Crystal; Space group; Case; Theory; Remark; Result
reaction Ti(CH3)Cl3* → Ti(CH2)Cl3* + H* on Al-terminated γ-TiAl(110) precovered with 3.7 CH3CH(CH2)CH3 per nm²; -; surface cell area 1.37 nm²; harmonic transition-state theory on r2SCAN+rVV10//rev-vdW-DF2; "the same calculation in rev-vdW-DF2 missed its lab check on clean surfaces' barriers; the barrier may be too high, as the path starts above the reactants' lowest state; the surface itself rearranges; the layer rearranges into a higher form than its reference, and a lower one may exist; may include a further rebuilding of the surface; any barrier to entering the layer is left out; the slab's lower magnetic state isn't used; may be too fast, as any rise to the separated fragments isn't counted"; log10(sr) at 300 °C, with sr the reactive sticking coefficient without blocking by the layer -6.4
isolated Si adatom on Ag(100); -; -; r2SCAN+rVV10; not checked against measurements; adatom adsorption energy, E_ads = E(slab+atom) − E(slab) − E(atom) -4.088 eV
amorphous Ga-Zn-O with Ga:Zn = 1:1; -; "Ga atom (bonded to 4 O; 3.87 Å from the defect) at an O vacancy holding one H (charge +1; as H on metal; the missing O was bonded to 1 Ga and 2 Zn; nearest metals Zn at 1.6 Å, Zn at 1.9 Å, Ga at 2.8 Å, Ga at 3.2 Å and Ga at 3.4 Å)"; DFT (r2SCAN); "such values missed their lab check; a learned potential made the glass; includes a lasting rearrangement of the glass"; "C_Q (e²qQ/h) of ⁷¹Ga 12.5 MHz; asymmetry parameter η of the electric field gradient tensor 0.76"
F-covered Ru(10-10) at a coverage of 8.7 F atoms/nm², starting from the clean surface; -; 0.92 nm² surface cell; r2SCAN+rVV10; "its electronic state is in doubt; r2SCAN+rVV10's magnetism here may be an artefact; this method missed its lab check on level shifts"; "electronic work function 6.58 eV; Δφ vs. the unmodified surface 1.72 eV"
MoF5 adsorbed on the I-precovered (5.6 nm⁻²), Si-terminated (112) surface of tetragonal MoSi2; -; surface cell area 1.24 nm²; optB88-vdW//rev-vdW-DF2; "the same calculation in rev-vdW-DF2 missed its lab check on clean surfaces; the surface itself rearranges; the layer rearranges into a higher form than its reference, and a lower one may exist; the search may have missed a lower arrangement of the layer; it binds differently on the clean surface"; ΔE_ads relative to the clean surface (positive = weaker adsorption) 1.72 eV
In-Ga-Zn oxide (amorphous, 1:1:2 metal atomic ratio); -; O atom (bonded to 2 In and 1 Ga at 1.88 to 2.10 Å), pristine structure from quench run 8; DFT (r2SCAN); "such values missed their lab check; a learned potential made the glass"; "¹⁷O quadrupole coupling constant (C_Q) 3.91 MHz; asymmetry parameter η of the electric field gradient tensor 0.76"
distorted form of the adsorbate-free c-TaN(100) surface; -; "F atom (bonded to Ta of the surface; F-surface Ta 1.91 Å; one of 3 alike) of reacted hexafluorobutadiene (split into C4F2 (on N and Ta) and 4 × F (on Ta)), adsorbate coverage of 0.65 per nm²"; PBEsol ΔSCF on r2SCAN+rVV10 geometries; "not checked against measurements; the thin slab distorts; the surface is metastable, as it has a lower form; the slab is probably too thin, so it may be 0.4 eV off; other products may be lower"; ΔEB(F 1s) + Φ(adsorbate-free surface), relative to the average over 6 F bonded to C in gaseous C4F6 -6.73 eV
In-Ga-Zn oxide (amorphous, 4:1:1 metal atomic ratio); -; "O atom (neighbours Ga at 1.87 Å (which has 4 O), Ga at 1.98 Å (4 O), Zn at 2.05 Å (3 O), In at 2.18 Å (5 O); 2.54 Å from the defect) at an O vacancy (charge 0; the missing O was bonded to 2 In, 1 Ga and 1 Zn; nearest metals Zn at 1.7 Å, Ga at 1.7 Å, In at 2.4 Å, In at 2.4 Å and Ga at 3.3 Å)"; r2SCAN ΔSCF; "not checked against measurements; a learned potential made the glass"; O 1s BE shift vs. mean O BE of the defect-free film 0.96 eV
amorphous Ga-Zn-O with Ga:Zn = 5:1; -; "O atom (bonded to 2 Ga and 1 Zn; 2.71 Å from the defect) at an O vacancy holding one H (charge -1; as H on metal; the missing O was bonded to 3 Ga; nearest metals Ga at 1.6 Å, Ga at 2.1 Å, Ga at 2.2 Å, Zn at 3.2 Å and Ga at 3.6 Å)"; DFT (r2SCAN); "not checked against measurements; a learned potential made the glass; metals trap two of the electrons; without the cell's charged background, about 0.2 eV higher per unit of positive charge; with the core hole its sign may differ"; "initial-state contribution to the O 1s binding energy shift from the average over O atoms in the defect-free film 0.10 eV; initial-state O 1s core-level binding energy shift relative to the same atom in the defect-free structure 0.42 eV"
α-cristobalite SiO2(101) with 4.9 single silanols per nm²; -; "C atom (in C8H17N2Ni; bonded to H, N and 2 C; C-N 1.46 Å, C-C 1.52 to 1.53 Å) of the adsorbed product of the step O-H* + Ni(iPr-amd)2 → O-Ni(iPr-amd)* + HiPr-amd (iPr-amd = N,N'-diisopropylacetamidinato), coverage 0.61 per nm²"; HSE06 ΔSCF on r2SCAN+rVV10 geometries; "not checked against measurements; the product may have lower forms"; EB(C 1s) − EB(C 1s of C bonded to 4 H in gas-phase CH4) 1.06 eV
amorphous In-Zn-O with In:Zn = 1:1; -; "O atom (bonded to 1 In and 2 Zn; to 2 In and 2 Zn without the defect; 3.00 Å from the defect) at an O vacancy (charge +2; the missing O was bonded to 1 In and 2 Zn; nearest metals Zn at 2.0 Å, Zn at 2.1 Å, In at 2.2 Å, Zn at 3.4 Å and Zn at 3.6 Å)"; HSE06 on r2SCAN geometries; "such values missed their lab check; a learned potential made the glass"; ¹⁷O quadrupole coupling constant (C_Q) 4.24 MHz
Ni(dmap)2 adsorbed on Ni/Si-terminated NiSi(111) precovered with 1.3 dmap per nm²; -; 1.54 nm² cell, dmap: 1-dimethylamino-2-propoxide; RPBE//rev-vdW-DF2; "the same calculation in rev-vdW-DF2 missed its lab check on clean surfaces; an adsorbed state may be short-lived"; ΔE_ads relative to the clean surface (positive = weaker adsorption) 0.56 eV
Ni3Si; Pm-3m; K on Ni's site; DFT (r2SCAN); -; "K Bader charge 0.46 e; atomic magnetic moment of potassium 0 μ_B; trace of the relaxation volume tensor 17.5 Å³; closest K-Ni contact 2.59 Å; closest K-Si contact 2.73 Å"
single Zr atom adsorbed on a suspended 2H-MoTe2 monolayer; -; -; r2SCAN+rVV10; -; stable defect charge q (EF = midgap) 1 e
diamond cubic Si; -; complex formed by a substitutional Se dopant and an interstitial Ni atom, charge +1, spin 1/2, about Cs symmetry, nucleus: Ni with 5 Si at 2.31 to 2.41 Å and 1 Se at 2.43 Å, part of the defect, 4.6 Å from the atom with the most spin; PBEsol on HSE06 geometries; probably depends on the cell's size; Voronoi atomic spin population ρ 0.077 electrons
freestanding Hf0.5Zr0.5O2 membrane with (001) faces and 6 cation layers, derived from the monoclinic P21/c polymorph; -; Hf and Zr in alternate planes, 2×1 cell, bare, doped with 2 In for Hf and 1 O vacancy per 53 Å² cell, dopants in the middle layers; r2SCAN+rVV10; "not checked against measurements; its sign can depend on which middle layer the dopants took"; doping-induced shift in the vacuum-level offset (high-E_vac side minus low-E_vac side, as assigned before doping) -0.32 eV
reaction Si2Cl6* → 2 SiCl3* on Si-terminated C54-TiSi2(111) precovered with 5.1 I per nm²; -; surface cell area 1.36 nm²; rev-vdW-DF2; "the surface itself rearranges; the barrier may be too low, as DFT didn't follow the whole path"; "dTS(Si–Si) of the breaking bond 3.28 Å; TS imaginary mode frequency with a frozen slab (absolute value) 50 cm^-1; transition-state net Bader charge of the adsorbate -0.91 e; ZPVE correction to the forward barrier height -0.07 eV"
gas-phase protolysis Nb((CH3)3CN)(N(CH3)2)3 + H2O2 → Nb((CH3)3CN)(N(CH3)2)2(OOH) + HN(CH3)2; -; -; PW6B95-D3(BJ)//ωB97X-D3(BJ); the same calculation in ωB97M-V missed its lab check on transition metals' reaction enthalpies; heat of reaction ΔH at 298 K -67.6 kJ mol⁻¹
gaseous AsH2(OiPr); -; name: isopropoxyarsine; binary-encounter-Bethe (BEB) theory on G0W0 levels//ωB97X-D3(BJ); not checked against measurements; electron energy at which the ionization cross section peaks 72 eV
α-Al2O3; R-3c, #167; Rh incorporated on the Al sublattice, charge +1, spin 1/2, about C1 symmetry, nucleus: Al with 6 O at 1.83 to 2.01 Å, 2.84 Å from the atom with the most spin; DD-PBE0 on HSE06 geometries; the isotropic part lacks core polarization; "isotropic component of the aluminum-27 hyperfine interaction 5.35 MHz; ²⁷Al dipolar hyperfine coupling b (A∥ = a_iso + 2b) 1.02 MHz"
P42/nmc tetragonal ZrO2, Tm on 6.25% of cation sites, compensating O vacancies on 1.56% of O sites; -; zero pressure, one Zr30Tm2O63 SQS; DFT (LDA); the same calculation in r2SCAN+rVV10 missed its lab check; energy referenced to the polar Pca21 structure -21.1 meV per formula unit
monoclinic ZrO2; -; complex formed by C incorporated on the O sublattice and Si incorporated on the Zr sublattice, charge +3, spin 1/2, on the O site with 3 Zr at a mean 2.09 Å, about C1 symmetry, nucleus: O with 1 C at 1.37 Å and 2 Zr at 2.14 to 2.21 Å, 1.37 Å from the atom with the most spin; DD-PBE0 on HSE06 geometries; -; "isotropic hyperfine interaction with the oxygen-17 nucleus -11.3 MHz; ¹⁷O anisotropic HFCC A_aniso (A∥ = A_iso + 2A_aniso) -13.0 MHz; nuclear quadrupole coupling constant of ¹⁷O -7.42 MHz; Voronoi atomic spin population ρ 0.078 electrons"
antipolar orthorhombic (Pbca) ZrO2 with Sc on 12.5% of the cation sites and compensating vacancies on 3.12% of the O sites; -; clamped to the polar phase's (001) plane at 0% biaxial strain, in its own lowest orientation, one quasi-random Zr28Sc4O62 cell; DFT (LDA); not checked against measurements; energy difference from the polar Pca2_1 film, E − E_film(Pca2_1) -0.4 meV per formula unit
Si(CH3)3(N(CH3)2)(g) + GeH4(g) → SiH(CH3)3(g) + GeH3N(CH3)2(g); -; -; ωB97X-D3(BJ); -; "entropy of activation at 298 K and 1 bar (singlet pathway, from separated reactants) -179.1 J/(mol K); zero-point vibrational energy contribution to the enthalpy of activation from separated reactants along the singlet path 11.0 kJ mol⁻¹"
NbAs; I4_1md, #109; isolated [100] wire in vacuum, 1.65 nm in diameter,, Nb21As21 per period, 42 atoms in total; PBEsol on rescaled r2SCAN geometries; "this method missed its lab check on elements' work functions; partly reconstructed from the ideal cut"; electron work function 4.07 eV
hydroxylated wurtzite ZnO(0001) with a bridging OH density of 5.6 × 10¹⁴ cm⁻²; -; "surface Zn atom (bonded to 3 O, and to N of the adsorbate; 1.2 Å below the adsorbate-free surface's top heavy atom) beside the adsorbed product of the step O-H* + SnMe(NMe2)3 → O-SnMe(NMe2)2* + HNMe2, adsorbate coverage of 0.92 per nm²"; r2SCAN on r2SCAN+rVV10 geometries; "the slab has an unscreened polarization field; the product may have lower forms"; "ground-state Bader charge of Zn 1.25 e; net Bader charge of the core-ionized zinc atom, core-hole charge included 1.82 e"
As2Se3 in non-crystalline form; -; reaction As-Se + HF → As-F + H-Se of one molecule with one As-Se bond, in the product state after cleavage of one typical As–Se bond (length 2.41 Å, As–Se–As angle 94°, As center bound to 3 Se, departing Se to 2 As); r2SCAN+rVV10; a learned potential made the glass; "interatomic distance from the attacked As center to the leaving-group Se 4.35 Å; As(attacked)–F(molecule) distance 1.81 Å; distance between the F of the molecule and the transferred H 2.23 Å; Se···H distance (leaving atom to transferred atom) 1.47 Å"
freestanding HfO2 membrane with (001) faces and 6 cation layers, derived from the monoclinic P21/c polymorph; -; 2 × 1 lateral supercell, no passivation, In_Hf ×2 and V_O ×1 per 53 Å² cell, dopants in the outermost cation plane; r2SCAN on r2SCAN+rVV10 geometries; the same calculation in r2SCAN+rVV10 missed its lab check; ΔE_seg(In) relative to the middle of the film, < 0 if favorable -0.989 eV per In
Al3Sc; Pm-3m; K on Sc's site; optB86b-vdW on r2SCAN geometries; not checked against measurements; K impurity formation energy, referenced to bulk K and bulk Sc 3.71 eV
bilayer of MoSiGeN4 (N-Ge-N-Mo-N-Si-N from the bottom) on MoSi2N4 in AbBcBbA CaAbAaC stacking; -; site order bottom to top, uppercase = anion, coherently strained layers; rev-vdW-DF2; not checked against measurements; "vacuum-aligned VBM (upper-side vacuum) -5.006 eV; EC − E_vac,top -3.942 eV"
Ge–O bond cleavage in Ge(OGeH3)2(OH)-OGeH3 (a cluster model of GeO2) by HF in aqueous solution; -; 3 additional explicit water molecules, 1 M etchant, associative mechanism; ωB97M-V/C-PCM//B3LYP-D4; this method missed its lab check; "relative Gibbs energy of TS3 (Ge-O scission, 25 °C, separated reactants = 0) 23.5 kJ mol⁻¹; ΔG of the product complex vs. separated reactants (25 °C) 27.9 kJ mol⁻¹"
cleavage of the Si–H bond in the Si(SiH3)3–H cluster model of silicon by F⁻ in aqueous solution; -; 4 additional explicit water molecules, 1 M etchant, associative mechanism; ωB97M-V/SMD//B3LYP-D4; this method missed its lab check; "free energy of activation ΔG_act (25 °C, max. rise from reactants or any prior minimum) 121.4 kJ mol⁻¹; per-bond log10 TST rate (rate in s⁻¹) for 1 M etchant at T = 25 °C -8.5; dilute-limit log k at 25 °C (k = second-order Eyring rate constant per bond in M⁻¹ s⁻¹) -8.5"